Computed values

formula; symmetry; system; functional; remark; formation energy with the Fermi level at midgap [eV]
C7H14N2O4; P-1; F incorporated on the O sublattice (FO), Wyckoff 2i, x = 0.37, y = 0.53, z = 0.31, at equilibrium with the decomposition phases; r2SCAN+rVV10 with HSE06 band edges; -; 1.02
ScIn(BO3)2; R-3; vanadium incorporated on the Sc sublattice, in the growth limit that most favours this defect; r2SCAN with HSE06 band edges; further charges may be stable; 0.16